1. a-SiO₂ with 4.1 surface OH sites per nm², band of the O-H stretch of OH bonded to Si (2 modes per cell) at the reacting site before the step O-H* + SiMe3(OMe) → O-SiMe2(OMe)* + CH4, cell covering 1.5 square nanometres: DFT-PBEsol (remark: one small patch, and a learned potential made the glass) mean length of the stretching bonds 0.970 Å